{"formula": "HfNb4C3NH", "sg": "Cm, #8", "case": "(010) surface plane", "xc": "DFT (r2SCAN)", "remark": "on (010), N next to Hf and Nb, H to C", "r2SCAN final-state (FS) energy of NH3 split into neighbouring adsorbates [eV]": -0.60}
{"formula": "CLiO2Ti2", "sg": "Cmc21, #36", "case": "NSP calculation", "xc": "DFT (r2SCAN)", "volume [Å³ per atom]": 10}